Calculated properties

compound; symmetry; case; functional; result
zinc-blende gallium phosphide (1 1 0); F4̄3m; t_film = 7.8 Å; GGA-PBE; "mean distance to the nearest neighbour 2.359 Å; distance between the film's outermost nuclei 6.282 Å; shortest distance between two atoms 2.347 Å"
orthorhombic PtSi; Pnma; (100) surface, 11.2 Å film; GGA-PBEsol; "mean distance to the nearest neighbour 2.392 Å; distance between the film's outermost nuclei 10.14 Å; shortest distance between two atoms 2.346 Å"
zinc sulfide; -; (110)-oriented film, approximately 10 Å thick, with O on the outermost S sites; GGA-PBEsol; "mean distance to the nearest neighbour 2.115 Å; height between the outermost atoms 6.628 Å; distance from a replaced site to the nearest atom of the rest of the film 1.955 Å"
AgCu2AuSn2; I4mm; (100) surface, 8.2 Å film; GGA-PBEsol; "mean distance to the nearest neighbour 2.622 Å; distance between the film's outermost nuclei 6.388 Å; shortest distance between two atoms 2.588 Å"